We ran DFT-LDA on tetragonal RhCaGeSi2 (space group I4mm, tetragonal) (in the SrRhGeSi2 lattice) and found that its density of states within about 0.2 eV of the Fermi level is 0.391 states/eV per atom.
When MgZn4Se2Te3 (space group R3m) is calculated with DFT (PBEsol), the bulk modulus is 52 GPa.